Computed values

According to r²SCAN, Hf2ZnN [No. 166] has a Hf 5d partial density of states at the Fermi level per eV per Hf atom of 0.48, a Zn 3d partial density of states at the Fermi level per eV per Zn atom of 0.013 and a N 2p partial density of states at the Fermi level per eV per N atom of 0.091.